| compound | symmetry | system | functional | result |
|---|---|---|---|---|
| Cd2SSe | P3m1 | -1.2% biaxial strain in the (0001) plane | MACE-MPA-0 (machine-learned potential) | energy difference ΔE with respect to the unstrained lattice 1.960 meV/atom; mean in-plane stress σ∥ (positive = tensile) -0.936 GPa |
| CoAuCuIn | F-43m | -3.6% equibiaxial strain in (110) | PET-OMat-S (machine-learned potential) | energy difference ΔE with respect to the unstrained lattice 31.33 meV/atom; mean in-plane stress σ∥ (positive = tensile) -10.03 GPa |
| SnWO5 | Pm | -1% equibiaxial strain in (001) | DFT (PBEsol) | energy difference ΔE with respect to the unstrained lattice 2.839 meV/atom; mean in-plane stress σ∥ (positive = tensile) -2.972 GPa |
| WHfSi2O8 | Imm2 | -1% equibiaxial strain in (001) | DFT (PBEsol) | energy difference ΔE with respect to the unstrained lattice 3.088 meV/atom; mean in-plane stress σ∥ (positive = tensile) -4.729 GPa |
| Fe4PtNi3 | P4/mmm | shear strain of +4.5% between the [001] and [110] directions | EAM (force field) | energy difference ΔE with respect to the unstrained lattice 7.011 meV/atom; shear stress 4.332 GPa |
| AgSbCl4 | C2/m | +1% equibiaxial strain in (100) | PBE+D3(BJ) | energy difference ΔE with respect to the unstrained lattice 0.498 meV/atom; mean in-plane stress σ∥ (positive = tensile) 0.373 GPa |
| Ga7Te10 | R32 | -2.4% strain applied along the [1-100] axis | MACE-MPA-0 (machine-learned potential) | energy difference ΔE with respect to the unstrained lattice 1.897 meV/atom; uniaxial stress (+ tensile, − compressive) -0.757 GPa |
| ordered CsCl0.5Br0.5 | P4/mmm | -1.5% equibiaxial strain in (001) | MACE-MPA-0 (machine-learned potential) | energy difference ΔE with respect to the unstrained lattice 1.997 meV/atom; mean in-plane stress σ∥ (positive = tensile) -0.552 GPa |
| GeSi11 | P-4m2 | +2.4% equibiaxial strain in (001) | DFT (PBE) | energy difference ΔE with respect to the unstrained lattice 11.60 meV/atom; mean in-plane stress σ∥ (positive = tensile) 3.657 GPa |
| GdLaPd4 | F-43m | -2% equibiaxial strain in (001) | PET-OMat-S (machine-learned potential) | energy difference ΔE with respect to the unstrained lattice 5.978 meV/atom; mean in-plane stress σ∥ (positive = tensile) -2.463 GPa |
| ordered Hg0.25Zn0.75S | P3m1 | +0.75% equibiaxial strain in (0001) | Stillinger-Weber (force field) | energy difference ΔE with respect to the unstrained lattice 0.912 meV/atom; mean in-plane stress σ∥ (positive = tensile) 0.936 GPa |
| Ni3Sb | P63/mmc | +1% biaxial strain in the (0001) plane | PET-OMAD-S (machine-learned potential) | energy difference ΔE with respect to the unstrained lattice 2.054 meV/atom; mean in-plane stress σ∥ (positive = tensile) 2.569 GPa |